Computed values

formula  symmetry  case  theory  remark  result
Si  Fd-3m  ruthenium on the silicon site at the undissociated 60° dislocation, Burgers vector 1/2⟨110⟩, line along ⟨110⟩, glide plane (111), core structure: glide set, with a 5/7 ring and its core atoms paired along the line, one defect per 15.4 Å of line  DFT (r2SCAN)  -  d_min(Ru–X) in bulk, X = any neighboring atom, charge state 0 2.31 angstrom; Lowdin charge of Ru, bulk defect in charge state 0 0.07 e; relaxation volume in the bulk, charge state 0 -2.9 Å^3
single interstitial Ru atom in a-As2Se3  -  charge state q = +2, lowest-energy site per supercell, averaged over supercells  DFT (r2SCAN)  this method missed its lab check; a learned potential made the glass; the guest binds to a flaw of the glass in some cells  d_min(Ru–X), X = any neighbouring atom 2.41 angstrom